HSE06 predicts that ZnS (Pa-3) has a total magnetic moment per atom of 0.00 Bohr magnetons per atom.

r2SCAN predicts that Ba2Ti2GeO8 (Cmm2) has a total magnetic moment per atom of 0.00 Bohr magnetons per atom.

r2SCAN predicts that Fe2Zn (Immm) has a total magnetic moment per atom of 1.72 Bohr magnetons per atom.

r²SCAN+rVV10 predicts that InNbI3 (P-1) has a total magnetic moment per atom of 0.00 Bohr magnetons per atom.